## hydroxylated wurtzite ZnO(0001) surface with 5.6 OH per nm² in bridge sites, surface O atom (bonded to Zn, and to Ta of the adsorbate; 0.6 Å above the adsorbate-free surface's top heavy atom) beside the adsorbed product of the step O-H* + Ta(NMe2)5 → O-Ta(NMe2)4* + HNMe2, coverage 0.92 per nm²
r2SCAN ΔSCF on r2SCAN+rVV10 geometries results
remark: its lab check passed, but had no case like this; the slab has an unscreened polarization field; the product may have lower forms
final-state contribution to the O 1s core-level shift relative to the substrate peak: -0.10 eV